Crystal, Space group, Case, Theory, Remark, Surface energy [J/m²]
HfZrBi, Pnma, "(010) surface, 7.8 Å film", BLYP, doubtful: it includes the strain energy of another functional's geometry, 1.01
In4GaP4As (100), #44, thickness t = 6.2 Å, TM, doubtful: it includes the strain energy of another functional's geometry, 0.73